Computed values

[DFT (PBEsol)] tetragonal Zr₂NbAu (No. 123): B_0 = 140 GPa
[EAM (force field)] orthorhombic Ni₂Pd₇ (No. 69): B_0 = 183 GPa
[SevenNet-l3i5 (machine-learned potential)] triclinic K₆B₂Sb₃As (No. 1): B_0 = 13 GPa
[DFT (PBEsol)] rhombohedral Be₂Cd₃Se₅ (No. 160): B_0 = 57 GPa
[LC-ωPBE] orthorhombic CaS₂ (calcium disulphide) (No. 71): B_0 = 50 GPa
[PET-OMat-S+D3(BJ) (machine-learned potential)] trigonal InGa₅Sb₆ (No. 156): B_0 = 48 GPa
[DFT (PBEsol)] cubic ZrNi₄Au (No. 216): B_0 = 210 GPa
[SG4] tetragonal CsMg₄P₂As (No. 123): B_0 = 30 GPa
[HSEsol] triclinic ordered LiTlS₀.₅Te₀.₅Se (No. 1): B_0 = 32 GPa
[PET-OMAD-S (machine-learned potential)] tetragonal WTi₄C₅ (No. 87): B_0 = 272 GPa
[HSE06 hybrid DFT] Gd2B (R-3m): B_0 = 44 GPa
[DFT (PBEsol)] monoclinic BaAs₂P (No. 12): B_0 = 43 GPa